First-principles data

2H-VS2 (space group #194) was studied in DFT (LDA), where its mean density of states in a window of roughly ±0.2 eV centred on E_F equals 0.968 states/eV per atom, its largest local magnetic moment (spin contribution) equals 0.000 μB and its degree of spin polarisation around E_F equals -10.55 %.

tetragonal NiHf2La (space group #123) was studied in vdW-DF-cx, where its mean density of states in a window of roughly ±0.2 eV centred on E_F equals 1.204 states/eV per atom.

orthorhombic CuIrRuTa (space group #47) was studied in DFT-PBEsol, where its mean density of states in a window of roughly ±0.2 eV centred on E_F equals 0.884 states/eV per atom, its average Fermi velocity equals 2.854 10⁵ m/s, its arithmetic mean of the Voigt and Reuss shear moduli equals 121.4 GPa, its E_VRH equals 318.3 GPa, its unscreened plasma energy averaged over polarisation directions equals 4.626 eV and its ρ × λ (directional average) equals 9.138 10⁻¹⁶ Ω m².

orthorhombic Cu2Ca (space group #74) was studied in DFT-PBEsol, where its mean density of states in a window of roughly ±0.2 eV centred on E_F equals 0.381 states/eV per atom, its arithmetic mean of the Voigt and Reuss shear moduli equals 29.00 GPa, its E_VRH equals 76.10 GPa, its unscreened plasma energy averaged over polarisation directions equals 4.960 eV, its ρ × λ (directional average) equals 13.88 10⁻¹⁶ Ω m² and its Voigt-Reuss-Hill Poisson ratio ν_VRH equals 0.312.

tetragonal Hf3Te2 (space group #139) (+1.5% biaxial strain parallel to (001)) was studied in DFT-r2SCAN, where its mean density of states in a window of roughly ±0.2 eV centred on E_F equals 0.474 states/eV per atom.

tetragonal Ga2Mn2La (space group #139) was studied in DFT-PBEsol (remark: not the ground state), where its mean density of states in a window of roughly ±0.2 eV centred on E_F equals 1.033 states/eV per atom, its degree of spin polarisation around E_F equals -40.37 %, its arithmetic mean of the Voigt and Reuss shear moduli equals 31.55 GPa, its E_VRH equals 84.19 GPa, its single-crystal elastic constant C11 equals 105.2 GPa and its single-crystal elastic constant C12 equals 79.39 GPa.

Within TPSS, cubic Ta4NbTi (space group #216) is found to have a mean density of states in a window of roughly ±0.2 eV centred on E_F of 1.681 states/eV per atom.

Within r²SCAN+SOC, In2NSb (space group R3m) (remark: doubtful) is found to have a mean density of states in a window of roughly ±0.2 eV centred on E_F of 0.318 states/eV per atom and an average Fermi velocity of 4.124 10⁵ m/s.

NbGa (space group Cmcm) was studied in DFT-HSE06, where its mean density of states in a window of roughly ±0.2 eV centred on E_F equals 0.193 states/eV per atom and its average Fermi velocity equals 4.916 10⁵ m/s.

Within WC, cubic V3Si is found to have a mean density of states in a window of roughly ±0.2 eV centred on E_F of 1.571 states/eV per atom.

Within DFT-r2SCAN, TaW4 (space group I4/m) is found to have a mean density of states in a window of roughly ±0.2 eV centred on E_F of 0.346 states/eV per atom.

Within MS-B86bl, HfPt5 (space group Cmmm) is found to have a mean density of states in a window of roughly ±0.2 eV centred on E_F of 0.765 states/eV per atom.

rhombohedral In4BAs4Sb (space group #160) (at 3 gigapascals) was studied in rVV10 (remark: doubtful), where its mean density of states in a window of roughly ±0.2 eV centred on E_F equals 0.107 states/eV per atom.

monoclinic Ta2NbHfC4 (space group #10) was studied in v2-sregTM, where its mean density of states in a window of roughly ±0.2 eV centred on E_F equals 0.324 states/eV per atom.

Within DFT-PBEsol, Y3RhIn2Al3 (space group P-62m) (remark: doubtful) is found to have a mean density of states in a window of roughly ±0.2 eV centred on E_F of 0.417 states/eV per atom.

infinite-layer CuSrO2 (space group #123) (ε_[110] = +3.6%, uniaxial) was studied in LAK, where its mean density of states in a window of roughly ±0.2 eV centred on E_F equals 0.190 states/eV per atom, its average Fermi velocity equals 6.505 10⁵ m/s, its energy relative to the unstrained structure equals 13.24 meV/atom and its σ_uniaxial (tensile > 0) equals 9.103 GPa.

Within DFT-r2SCAN, tetragonal RhScLaSi2 (space group #119) is found to have a mean density of states in a window of roughly ±0.2 eV centred on E_F of 0.483 states/eV per atom, an unscreened plasma energy averaged over polarisation directions of 3.076 eV, a basal-plane Drude plasma energy ħω_p of 3.248 eV, an intraband plasma energy for polarisation parallel to the c axis of 2.699 eV, a ρ × λ (directional average) of 19.27 10⁻¹⁶ Ω m² and a ρλ perpendicular to the c-axis of 18.31 10⁻¹⁶ Ω m².

Nb3Te (space group Pm-3n) was studied in DFT-HSE06, where its mean density of states in a window of roughly ±0.2 eV centred on E_F equals 0.415 states/eV per atom.

Within DFT-PBEsol, tetragonal ZnZrHfMg (space group #99) is found to have a mean density of states in a window of roughly ±0.2 eV centred on E_F of 0.834 states/eV per atom, an arithmetic mean of the Voigt and Reuss shear moduli of 42.37 GPa, an E_VRH of 108.0 GPa, a single-crystal elastic constant C11 of 133.7 GPa, a single-crystal elastic constant C12 of 33.56 GPa and a single-crystal elastic constant C13 of 67.14 GPa.

tetragonal Al3Fe2Ca (space group #123) (cell parameters taken from CaRu2Al3) was studied in DFT-PBEsol, where its mean density of states in a window of roughly ±0.2 eV centred on E_F equals 0.841 states/eV per atom, its degree of spin polarisation around E_F equals -34.39 % and its largest local magnetic moment (spin contribution) equals 1.732 μB.

Within optB88-vdW, orthorhombic CoIrRuNb (space group #47) (at 4.5 gigapascals) is found to have a mean density of states in a window of roughly ±0.2 eV centred on E_F of 0.871 states/eV per atom and an average Fermi velocity of 4.104 10⁵ m/s.

orthorhombic RhCoIr2Ba2B4 (space group #21) was studied in SCAN+rVV10, where its mean density of states in a window of roughly ±0.2 eV centred on E_F equals 0.237 states/eV per atom.

hexagonal PtPdGe (space group #186) was studied in HISS, where its mean density of states in a window of roughly ±0.2 eV centred on E_F equals 0.246 states/eV per atom.

Within DFT-PBEsol, tetragonal CuTa2As4 (space group #115) (cell parameters taken from Zr2CuAs4) is found to have a mean density of states in a window of roughly ±0.2 eV centred on E_F of 0.419 states/eV per atom.

Within DFT-HSE06, TaCu2Ga3 (space group P4/mmm) is found to have a mean density of states in a window of roughly ±0.2 eV centred on E_F of 0.286 states/eV per atom.

Within DFT-PBEsol, Ca2NiPtGa (space group Imm2) (at 6 GPa) is found to have a mean density of states in a window of roughly ±0.2 eV centred on E_F of 0.507 states/eV per atom.

orthorhombic AuCuPd2V6 (space group #38) (ε_[001] = -3%, uniaxial) was studied in rev-vdW-DF2, where its mean density of states in a window of roughly ±0.2 eV centred on E_F equals 0.872 states/eV per atom, its energy relative to the unstrained structure equals 3.431 meV/atom and its σ_uniaxial (tensile > 0) equals -2.606 GPa.

ZrTaSi (space group P-62m) (on the lattice of ZrMoSi) was studied in r²SCAN+D3(BJ)-ATM+SOC, where its mean density of states in a window of roughly ±0.2 eV centred on E_F equals 0.784 states/eV per atom.

Within DFT-r2SCAN, Ag2LaAs2 (space group P-3m1) is found to have a mean density of states in a window of roughly ±0.2 eV centred on E_F of 0.589 states/eV per atom, an unscreened plasma energy averaged over polarisation directions of 4.118 eV, a basal-plane Drude plasma energy ħω_p of 4.146 eV, an intraband plasma energy for polarisation parallel to the c axis of 4.061 eV, a ρ × λ (directional average) of 15.39 10⁻¹⁶ Ω m² and a ρλ perpendicular to the c-axis of 15.64 10⁻¹⁶ Ω m².

Within OFR2, tetragonal AlZn2YMg (space group #119) (cell parameters taken from MgYZn2In) is found to have a mean density of states in a window of roughly ±0.2 eV centred on E_F of 0.462 states/eV per atom.

Within TPSS, tetragonal YLiSe2 (space group #123) (cell parameters taken from LiYS2) is found to have a mean density of states in a window of roughly ±0.2 eV centred on E_F of 0.092 states/eV per atom.

Within optPBE-vdW, tetragonal Al3PtBa (space group #107) is found to have a mean density of states in a window of roughly ±0.2 eV centred on E_F of 0.521 states/eV per atom.